Computed values

The reaction N-H* + Ru(tmm)(CO)3 → N-Ru(CO)3(tmm·H)* (Ru(tmm)(CO)3 = tricarbonyl(trimethylenemethane)ruthenium) at a full inhibitor layer of trichloro(propyl)silane (bound by Si(nPr)Cl3 + H* → SiC3H7Cl2* + HCl; 2.6 per nm²) on amorphous Si3N4 surface with 4.3 NH2 nm⁻² and 4.3 NH nm⁻² (1.16 nm² cell) was studied in r2SCAN+rVV10 (remark: not checked against measurements; a higher saddle may lie on the way; from a constrained structure, not a true saddle; its edge-sharing tetrahedra may be unusually reactive; one patch of a glass that a learned potential made; the slab has a lower form), where its transition-state energy (relative to the separated reactants) equals 2.24 eV, its activation barrier (from the adsorbed state) equals 2.86 eV and its shift of the transition-state energy by the inhibitor (inhibited less uninhibited surface, each at its best site) equals 1.86 eV.
The reaction O-H* + Ru(EtCp)2 → O-Ru(EtCp)* + EtCpH (Ru(EtCp)2 = bis(ethylcyclopentadienyl)ruthenium) at a full inhibitor layer of (diethylamino)trimethylsilane (bound by SiMe3(NEt2) + H* → SiC3H9* + C4H11N; 2.8 per nm²) on amorphous SiO2 surface bearing 4.1 OH groups per nm² (1.45 nm² cell) was studied in optB88-vdW//r2SCAN+rVV10 (remark: not checked against measurements; from a constrained structure, not a true saddle; one patch of a glass that a learned potential made; the slab has a lower form), where its transition-state energy (relative to the separated reactants) equals 4.59 eV and its activation barrier (from the adsorbed state) equals 5.45 eV.